Computed values

GGA-PBEsol run on Sc32SiSb31 (space group Im-3m) finished: magnetic moment per atom = 0.00 μB per atom
r²SCAN run on magnesium beryllium arsenide (MgBe2As2) (space group P-3m1) finished: bulk modulus B0 = 82 GPa